DFT results

| Formula | Case | Functional | Remark | Bader charge of the S atom (in the second atomic layer) [e] | Bader charge of the S atom (in the fourth atomic layer) [e] | Bader charge of the S atom (in the sixth atomic layer) [e] |
|---|---|---|---|---|---|---|
| clean Ga-adatom GaN(0001)-(2×2) surface | neutral S atom on N's site, periodic surface cell, 1.05 nm² | r²SCAN+rVV10 | the polar slab has an unscreened field | -1.01 | -1.08 | -1.06 |